Computed values

Q: What does HISS give for an O vacancy with 2 N in place of 2 O beside it near the interface of Al2O3 on As-terminated In0.5Ga0.5As(001) (a-Al$_2$O$_3$ region, 1.0 Å from interface 1 (top face of As-terminated In$_{0.5}$Ga$_{0.5}$As(001) facing Al$_2$O$_3$)) (remark: one site in one model; one charge is only metastable; includes a wider rearrangement of the stack; its depth differs with its charge; the same calculation in HSE06 missed its lab check)?
A: The (0/-1) charge transition level above the VBM of In$_{0.5}$Ga$_{0.5}$As is 2.40 eV.